- addition MoO2I2(g) + HI(g) → MoO(OH)I3(g): PBE0-D3(BJ)//ωB97X-D3(BJ) (remark: not checked against measurements; part of the path wasn't followed, so the barrier may be higher) enthalpy of activation at 298 K (singlet pathway, from separated reactants) 40.6 kJ mol⁻¹
- Mo substituting for Ta in amorphous Ta4N5, sample mean, one value per site: PBEsol on r²SCAN geometries (remark: not checked against measurements; a learned potential made the glass) substitution energy relative to bulk Mo and bulk Ta 1.34 eV
- hydrogen-terminated silicon (110) surface with one H atom on each topmost Si, reaction PCl3 → PCl2* + Cl* (opening one of the surface's Si-Si bonds), in-plane cell area 1.25 nm²: rev-vdW-DF2//r²SCAN+rVV10 (remark: r2SCAN+rVV10 missed its lab check on barriers) activation energy from the adsorbed state 2.02 eV, apparent barrier (transition state vs. separated reactants) 1.71 eV
- tetragonal Hf4NiP [#124], after r2SCAN structural relaxation: r²SCAN + spin-orbit coupling specific Sharvin conductance, (001) plane 0.478 ×10¹⁵ S/m², specific Sharvin conductance, (100) plane 0.324 ×10¹⁵ S/m², specific Sharvin conductance, (110) plane 0.330 ×10¹⁵ S/m², specific Sharvin conductance, (101) plane 0.435 ×10¹⁵ S/m², specific Sharvin conductance, (111) plane 0.413 ×10¹⁵ S/m²
- α-cristobalite SiO2(101) with 4.9 single silanols per nm², B atom (in BClH2N; bonded to N and Cl, and to O of the surface) of the adsorbed product of the step O-BCl2* + NH3 → O-BCl(NH2)* + HCl (earlier: BCl3 binds at O-H and loses Cl as HCl), coverage 0.61 per nm²: r²SCAN on r²SCAN+rVV10 geometries (remark: the product may have lower forms) Bader charge on B in the ground state 2.25 e, Bader charge of B with the core hole (hole charge included) 1.53 e, change in adsorbate Bader electron population from the ground state to the core-hole state (overestimates electron transfer) 0.44
- Si–Cd pair (neutral atoms, isolated), pair energy minus the sum of the isolated-atom energies, lowest state found: scalar-relativistic ωB97M-V (remark: not checked against measurements) energy relative to the separated atoms at R = 1.1 Å 68.25 eV, energy relative to the separated atoms at R = 1.2 Å 44.35 eV, energy relative to the separated atoms at R = 1.3 Å 29.36 eV, energy relative to the separated atoms at R = 1.4 Å 19.63 eV, energy relative to the separated atoms at R = 1.5 Å 13.12 eV, energy relative to the separated atoms at R = 1.6 Å 8.663 eV
- reaction cyclo[CH(Si)CHCHCHCH]* → (Cp)* + Si* on Si-terminated hexagonal MoSi2(10-11): harmonic transition-state theory on r²SCAN+rVV10//rev-vdW-DF2 (remark: the same calculation in rev-vdW-DF2 missed its lab check on barriers) 200 °C forward rate constant, log10(k/s⁻¹) -0.1, 300 °C forward rate constant, log10(k/s⁻¹) 2.4, 400 °C forward rate constant, log10(k/s⁻¹) 4.2, 300 °C reverse rate constant per site at unit coverages, log10(k/s⁻¹) 6.8
- orthorhombic TiSi2 (titanium disilicide) [#70], manganese substituting for silicon: r²SCAN (remark: not checked against measurements) Mn impurity formation energy, referenced to bulk Mn and bulk Si 1.25 eV
- Cl_Mo in Mo(110) (site depth 4.4 Å): RPBE on rescaled rev-vdW-DF2 geometries (remark: the same calculation in rev-vdW-DF2 missed its lab check on pure metals) Cl_Mo defect formation energy with chemical potentials fixed by gas-phase HCl minus ½ H2 for Cl and the elemental solid for Mo 4.24 eV
- monoclinic hafnium(IV) oxide, lead substituting for hafnium, total spin moment of 1 μB in the -1 charge state and 0 μB in the -2 charge state: r²SCAN (remark: one charge is never the lowest (negative U); such values missed their lab check) PL band width W(0 K) for electron capture by the -1 state 0.55 eV
- Be–W pair (neutral atoms, isolated), pair energy minus the sum of the isolated-atom energies, lowest state found: scalar-relativistic LDA (remark: not checked against measurements; lacks spin-orbit coupling, which matters here) energy relative to the separated atoms at R = 1.3 Å 8.320 eV, energy relative to the separated atoms at R = 1.4 Å 4.997 eV, energy relative to the separated atoms at R = 1.5 Å 2.765 eV, energy relative to the separated atoms at R = 1.6 Å 1.255 eV, energy relative to the separated atoms at R = 1.8 Å -0.334 eV, energy relative to the separated atoms at R = 2 Å -1.608 eV
- the gas-phase reaction GeMe2(OH)2 → GeMe(OH)2 + Me: CCSD(T)//PBE0-D3(BJ) BDE_298 342.0 kJ mol⁻¹